First-principles data

Ti5VC6 in C2/m, interstitial F / r2SCAN meta-GGA (remark: with one C atom pushed out of its site, with the framework broken) / binding energy of one added F atom: 0.96 eV
MgZn4Zr3 in Im-3m / r2SCAN meta-GGA / bulk modulus: 100 GPa
Ni3O8SbZn2 in P4_332 / r2SCAN meta-GGA / calculated band gap: 0.40 eV
CdZnGe2P4 in I-4 / HSE06 with spin-orbit coupling where it matters, at 300 K / density-of-states mass of the holes in HSE06: 0.63 mₑ
K4MgBr6 in R-3c / r²SCAN+rVV10 / bulk modulus: 19 GPa
DyInO3 in P63cm, neutral O vacancy / r2SCAN meta-GGA (remark: 4f moments left out) / change of the net moment by a vacancy: 0.00 μB
BiSeTe in P2_1/c / HSE06 hybrid DFT / calculated band gap: 0.26 eV
Ru in Fm-3m / r2SCAN meta-GGA / net magnetic moment: 0.00 μB per atom
L12 Co3Pt / r2SCAN meta-GGA / bulk modulus: 208 GPa
FeMn5 in Cmmm / r2SCAN meta-GGA / formation energy: 0.04 eV per atom
ordered HgGeAs1.5P0.5 in C2 / r²SCAN+rVV10 / formation energy: 0.01 eV per atom
HfSc in Pmma / r2SCAN meta-GGA / mean surface energy of the equilibrium shape: 1.62 J/m² / share of the equilibrium shape on its main form of face: 26 % / flatness of the equilibrium shape: 1.069 / elongation of the equilibrium shape: 1.05 / sphericity of the equilibrium shape: 0.96 / formation energy of a 5 nm particle: 0.339 eV per atom